ωB97M-V/SMD//B3LYP-D4 run on Si-N bond breaking in silicon nitride (modeled by the cluster Si(NH2)2(OH)-N(SiH3)2) by an aqueous etchant of HF plus H3PO4, explicit solvation by 3 extra waters, 1 molar etchant in preassociated form, associative channel (remark: this method missed its lab check) finished: ΔG(TS7) vs. separated reactants, Si–N bond breaking, T = 25 °C = -55.4 kJ mol⁻¹, ΔG(separated reactants → product complex) at 25 °C = -102.9 kJ mol⁻¹